Simulation summary

hafnium zirconium sulfide (HfZrS4) (space group C2/m), free-standing 2D crystal, 2 layers
functional: DFT (LDA)
electron affinity (EA): 5.68 eV